PbZn2Te3 (No. 44) | DFT (LDA) | lowest zone-center optical phonon frequency (negative if imaginary): 23.79 1/cm
Y4S4TeSe (C2/m) | r2SCAN+D3(BJ) | enthalpy of formation: -2.3 eV per atom
Rb2Li2HfSe4 (C222) | DFT-PBEsol | ⟨ε_∞⟩: 4.112 | directionally averaged long-wavelength refractive index: 2.028
ZrNi2Cu3 (No. 191) | DFT-r2SCAN | density: 8.446 g cm⁻³ | average distance from each atom to its closest neighbor: 2.453 Å | lattice constant a: 4.738 Å | lattice parameter c: 4.038 Å | mean distance between the copper site and the 8 closest atoms: 2.404 Å
CsRb2TaTe4 (No. 121) | DFT-PBEsol | C44: -2.59 GPa
IrPt2Al2 (No. 164), at 5 GPa | sX-LDA | average volume per atom: 14 Å³/atom
Cs2AuCl (No. 63) | DFT-PBEsol | average volume per atom: 40 Å³/atom
Na3Au2I (No. 123) | DFT-r2SCAN | average DOS within approximately ±0.2 eV of the Fermi level: 0.117 states/eV per atom